At the rev-vdW-DF2 level, the reaction NH2* → NH* + H* on Rh(111) precovered with 6.0 NH per nm² (1.01 nm² cell) (remark: this method missed its lab check on clean surfaces' barriers) shows a reaction barrier measured from the adsorbed reactant of 1.32 eV, a transition-state energy relative to the separately adsorbed products of 1.27 eV and a transition-state energy relative to that on the clean surface, both referenced to the gas phase of 0.87 eV.